{"formula": "Rh at the Σ13 (510)[001] STGB in bcc Mo", "case": "solute on the Mo site 3.0 Å away from the interface plane, boundary area of 0.76 nm² per solute atom", "xc": "r2SCAN", "remark": "this method missed its lab check", "segregation energy ΔE_seg from a bulk Mo substitutional site (negative if bound) [eV]": -0.37}